Within DFT (r2SCAN), an In atom (bonded to 6 O; to 5 O without the defect; 3.66 Å from the defect) at an O vacancy (charge +2; the missing O was bonded to 3 Ga; nearest metals Ga at 1.8 Å, Ga at 1.9 Å, Ga at 3.3 Å, Ga at 3.5 Å and Ga at 3.6 Å) in amorphous In-Ga oxide (In:Ga = 1:5) (remark: such values missed their lab check, which had only other elements; a learned potential made the glass; includes a lasting rearrangement of the glass) is found to have a quadrupole coupling C_Q of ¹¹⁵In of 160 MHz and a field-gradient asymmetry η of 0.64.
An In atom (bonded to 6 O at 2.12 to 2.22 Å) in amorphous In-Ga-Zn oxide (In:Ga:Zn = 10:1:1) (defect-free, quenched sample 7) was studied in HSE06 on r2SCAN geometries (remark: such values missed their lab check, which had only other elements; a learned potential made the glass), where its quadrupole coupling C_Q of ¹¹⁵In equals 76 MHz.
An In atom (neighbours O at 2.04, 2.15, 2.30, 2.34 and 2.39 Å; H at 1.85 Å; nearest metal Zn at 3.03 Å; 1.85 Å from the defect) at an O vacancy holding two H (charge 0; as two H on metals; the missing O was bonded to 2 In and 1 Zn; nearest metals Zn at 2.0 Å, In at 2.1 Å, Zn at 2.9 Å, In at 3.1 Å and Zn at 3.4 Å) in amorphous In-Ga-Zn-O (In:Ga:Zn = 2:1:2) was studied in HSE06 on r2SCAN geometries (remark: such values missed their lab check, which had only other elements; a learned potential made the glass; includes a lasting rearrangement of the glass), where its quadrupole coupling C_Q of ¹¹⁵In equals -410 MHz and its field-gradient asymmetry η equals 0.44.
An In atom (bonded to 5 O; 3.70 Å from the defect) at an O vacancy holding one H (charge -1; as H on metal; the missing O was bonded to 3 In; nearest metals In at 1.7 Å, In at 1.7 Å, In at 2.2 Å, Zn at 3.1 Å and Zn at 3.3 Å) in low-density amorphous InGaZnO₄ (4.75 g/cm³) was studied in LAK on r2SCAN geometries (remark: such values missed their lab check, which had only other elements; a learned potential made the glass; it may ionize in a larger cell; metals trap two of the electrons, and in HSE06 such forms are almost never as stable as charge +1), where its quadrupole coupling C_Q of ¹¹⁵In equals 403 MHz.
An In atom (with a share of the trapped electrons; neighbours O at 2.14, 2.18, 2.21 and 2.33 Å; nearest metal In at 2.94 Å; 1.91 Å from the defect) at an O vacancy (charge 0; the missing O was bonded to 2 In and 1 Zn; nearest metals In at 1.5 Å, In at 1.9 Å, Zn at 2.1 Å, Zn at 3.6 Å and In at 3.6 Å) in amorphous In-Zn oxide (In:Zn = 2:1) was studied in HSE06 on r2SCAN geometries (remark: such values missed their lab check, which had only other elements; a learned potential made the glass; includes a lasting rearrangement of the glass), where its quadrupole coupling C_Q of ¹¹⁵In equals -288 MHz and its field-gradient asymmetry η equals 0.18.
An In atom (bonded to 6 O; 3.32 Å from the defect) at an O vacancy with one H 2.1 Å away (charge -1; as H on metal; the missing O was bonded to 3 In; the metals nearest to the vacant site are In at 1.7 Å, In at 1.8 Å, In at 2.2 Å, In at 3.6 Å and In at 3.9 Å) in a-InZnO (In:Zn = 5:1) was studied in HSE06 on r2SCAN geometries (remark: such values missed their lab check, which had only other elements; a learned potential made the glass; the structure isn't a minimum in HSE06; metals trap two of the electrons, and in HSE06 such forms are almost never as stable as charge +1), where its quadrupole coupling C_Q of ¹¹⁵In equals 294 MHz.
An In atom (neighbours O at 2.06, 2.08, 2.10, 2.19 and 2.20 Å; nearest metal Ga at 3.24 Å; 2.18 Å from the defect) at an O vacancy (charge +2; the missing O was bonded to 4 In; nearest metals In at 2.2 Å, In at 2.4 Å, In at 2.7 Å, In at 2.7 Å and In at 3.3 Å) in a-InGaO (In:Ga = 3:1) was studied in HSE06 on r2SCAN geometries (remark: such values missed their lab check, which had only other elements; a learned potential made the glass; includes a lasting rearrangement of the glass), where its quadrupole coupling C_Q of ¹¹⁵In equals 234 MHz and its field-gradient asymmetry η equals 0.86.
Within DFT (r2SCAN), an In atom (bonded to 6 O; 2.60 Å from the defect) at interstitial H (charge -1; as a hydroxyl; nearest metals In at 2.5 Å, In at 2.6 Å, In at 2.8 Å, In at 2.9 Å and In at 3.3 Å) in amorphous In2O3 (remark: such values missed their lab check, which had only other elements; a learned potential made the glass; it may ionize in a larger cell; metals trap two of the electrons, and in HSE06 such forms are almost never as stable as charge +1) is found to have a quadrupole coupling C_Q of ¹¹⁵In of -207 MHz and a field-gradient asymmetry η of 0.67.